Computed values

amorphous HfO2 bearing 6.7 OH groups per square nanometer, Cl atom (bonded to Al; accepting an H bond from O) of intact adsorbed AlMe2Cl, surface concentration Γ = 0.84 nm⁻²
functional: PBEsol ΔSCF on r2SCAN+rVV10 geometries
remark: not checked against measurements; one small patch, and a learned potential made the glass
core-level Cl 2p3/2 binding-energy shift (relative to Cl bonded to Al in gaseous AlMe2Cl): -2.20 eV

Ti(NH2)F2* → Ti(HF)(NH)F* on N/Ti-terminated TiN(100)
functional: RPBE//rev-vdW-DF2
remark: only an estimate, as no saddle converged
forward barrier Ea,fwd, referenced to the adsorbed reactant: 2.16 eV